According to r2SCAN+rVV10, the reaction Si-N + HBr → Si-Br + H-N of one molecule with one Si-N bond in amorphous SiBCN with 8 at.% H (Si<sub>28</sub>B<sub>24</sub>N<sub>54</sub>C<sub>8</sub>H<sub>10</sub> model) (one bond picked for a low TS: Si–N = 1.76 Å, attacked Si CN 4 (N), leaving N with 1 H and 2 Si, angles to bond 123° and 123°, in the product) (remark: the glass is a bond-switching model; the molecule splits at another bond first; the attacked bond doesn't fully break) has a net charge on the attacked Si by Bader partitioning of 2.92 e, a Bader charge of the leaving nitrogen of -1.65 e, a Bader charge on the Br atom of the molecule of -0.68 e and a partial charge (Bader) on the transferred H of 0.45 e.

At the r2SCAN+rVV10 level, the reaction Si-N + HCl → Si-Cl + H-N of one molecule with one Si-N bond in Si<sub>4</sub>O<sub>5</sub>N<sub>2</sub> (amorphous) (post-reaction structure for one scissile bond (1.62 Å, chosen for a low TS), attacked Si center bound to 4 N, leaving-group N to 2 Si at 142° to the scissile bond) (remark: a learned potential made the glass; the attacked bond doesn't fully break) shows a net charge on the attacked Si by Bader partitioning of 3.07 e, a Bader charge of the leaving nitrogen of -1.96 e, a Bader charge on the Cl atom of the molecule of -0.75 e and a partial charge (Bader) on the transferred H of 0.44 e.

According to r2SCAN+rVV10, the reaction Si-O + H2S → Si-SH + H-O of one molecule with one Si-O bond in Si<sub>2</sub>N<sub>2</sub>O (amorphous) (pre-reaction complex at one representative 1.61 Å Si–O bond, attacked Si coordinated by 1 O and 3 N, leaving O by 2 Si, Si–O–Si angle 163°) (remark: a learned potential made the glass; other bonds change too) has a net charge on the attacked Si by Bader partitioning of 3.11 e, a Bader charge of the leaving oxygen of -1.64 e, a Bader charge on the S atom of the molecule of -0.09 e and a partial charge (Bader) on the transferred H of 0.01 e.

At the r2SCAN+rVV10 level, the reaction Si-O + CH3OH → Si-OCH3 + H-O of one molecule with one Si-O bond in La<sub>2</sub>Si<sub>2</sub>O<sub>7</sub> (amorphous) (once reacted, for a typical 1.64 Å bond whose attacked Si has 4 O neighbours and whose leaving O has 1 Si and 2 La neighbours at 86° and 165° to the bond) (remark: a learned potential made the glass; other bonds change too; the molecule splits at another bond first) shows a net charge on the attacked Si by Bader partitioning of 3.21 e, a Bader charge of the leaving oxygen of -1.31 e, a Bader charge on the O atom of the molecule of -1.39 e and a partial charge (Bader) on the transferred H of 0.61 e.

According to r2SCAN+rVV10, the reaction Si-O + NH3 → Si-NH2 + H-O of one molecule with one Si-O bond in amorphous Y2Si2O7 (at one 1.65 Å bond picked for a low product, with the attacked Si bonded to 4 O, and the leaving O to 1 Si and 2 Y at angles of 92° and 122° to the bond, with the molecule beside it, before it reacts) (remark: a learned potential made the glass; other bonds change too) has a net charge on the attacked Si by Bader partitioning of 3.20 e, a Bader charge of the leaving oxygen of -1.53 e, a Bader charge on the N atom of the molecule of -1.33 e and a partial charge (Bader) on the transferred H of 0.47 e.

At the r2SCAN+rVV10 level, the reaction Si-O + HCl → Si-Cl + H-O of one molecule with one Si-O bond in Al<sub>2</sub>SiO<sub>5</sub> (amorphous) (single Si–O bond (1.57 Å) selected for a low-lying transition state, with the Si under attack coordinated by 4 O and the leaving O coordinated by 1 Si + 1 Al, angle to the bond 134°, product state) (remark: a learned potential made the glass; other bonds change too; the attacked bond doesn't fully break) shows a net charge on the attacked Si by Bader partitioning of 3.21 e, a Bader charge of the leaving oxygen of -1.52 e, a Bader charge on the Cl atom of the molecule of -0.77 e and a partial charge (Bader) on the transferred H of 0.68 e.

At the r2SCAN+rVV10 level, the reaction Si-C + HBr → Si-Br + H-C of one molecule with one Si-C bond in organosilicate glass (SiCOH) with CH2 as a quarter of its bridges (modelled as Si32C16O48H32) (at one 1.87 Å bond picked for a low product, with the attacked Si bonded to 2 O and 2 C, and the leaving C to 2 H and 2 Si at angles of 103°, 114° and 116° to the bond, before the molecule comes) (remark: the glass is a bond-switching model) shows a net charge on the attacked Si by Bader partitioning of 3.05 e and a Bader charge of the leaving carbon of -1.46 e.

At the r2SCAN+rVV10 level, the reaction Si-N + H2S → Si-SH + H-N of one molecule with one Si-N bond in amorphous SiOCN with 11 at.% H (Si<sub>40</sub>O<sub>40</sub>N<sub>18</sub>C<sub>10</sub>H<sub>14</sub> model) (at one 1.72 Å bond picked for a low transition state, with the attacked Si bonded to 1 O and 3 N, and the leaving N to 1 H and 2 Si at angles of 116° and 116° to the bond, before the molecule comes) (remark: the glass is a bond-switching model) shows a net charge on the attacked Si by Bader partitioning of 3.14 e and a Bader charge of the leaving nitrogen of -2.00 e.

At the r2SCAN+rVV10 level, the reaction Si-Si + NH3 → Si-NH2 + H-Si of one molecule with one Si-Si bond in amorphous Si<sub>40</sub>O<sub>70</sub> (SiOₓ, x = 1.75) (at one 2.37 Å bond picked for a low transition state, with the attacked Si bonded to 3 O and 1 Si, and the leaving Si to 3 O and 1 Si at angles of 107°, 110° and 112° to the bond, at the transition state) (remark: the glass is a bond-switching model) shows a net charge on the attacked Si by Bader partitioning of 3.21 e, a Bader charge of the leaving silicon of 1.95 e, a Bader charge on the N atom of the molecule of -1.50 e and a partial charge (Bader) on the transferred H of 0.41 e.

At the r2SCAN+rVV10 level, the reaction Si-N + HBr → Si-Br + H-N of one molecule with one Si-N bond in amorphous Si<sub>52</sub>N<sub>56</sub>H<sub>16</sub> (a model of Si-rich SiN:H at 13 at.% H concentration) (at one 1.74 Å bond picked for a low transition state and for a low product, with the attacked Si bonded to 2 N and 2 Si, and the leaving N to 1 H and 2 Si at angles of 113° and 138° to the bond, with the molecule beside it, before it reacts) (remark: the glass is a bond-switching model) shows a net charge on the attacked Si by Bader partitioning of 1.60 e, a Bader charge of the leaving nitrogen of -1.96 e, a Bader charge on the Br atom of the molecule of -0.31 e and a partial charge (Bader) on the transferred H of 0.21 e.

According to r2SCAN+rVV10, the reaction Si-O + HBr → Si-Br + H-O of one molecule with one Si-O bond in BPSG (Si<sub>28</sub>B<sub>6</sub>P<sub>4</sub>O<sub>75</sub> model, Si:B:P = 14:3:2) (TS structure for a 1.61 Å scissile bond chosen as representative, where the attacked silicon has 4 O ligands and the leaving oxygen binds 2 Si at 150° to the bond) (remark: the glass is a bond-switching model) has a net charge on the attacked Si by Bader partitioning of 3.18 e, a Bader charge of the leaving oxygen of -1.53 e, a Bader charge on the Br atom of the molecule of -0.65 e and a partial charge (Bader) on the transferred H of 0.65 e.

According to r2SCAN+rVV10, the reaction Si-C + HBr → Si-Br + H-C of one molecule with one Si-C bond in amorphous hydrogenated silicon carbide (a-SiC:H) containing 42 at.% hydrogen (Si<sub>40</sub>C<sub>44</sub>H<sub>60</sub> model) (at one 1.89 Å bond picked for a low product, with the attacked Si bonded to 4 C, and the leaving C to 1 H and 3 Si at angles of 84°, 113° and 116° to the bond, in the product) (remark: the glass is a bond-switching model) has a net charge on the attacked Si by Bader partitioning of 2.71 e, a Bader charge of the leaving carbon of -1.40 e, a Bader charge on the Br atom of the molecule of -0.69 e and a partial charge (Bader) on the transferred H of 0.03 e.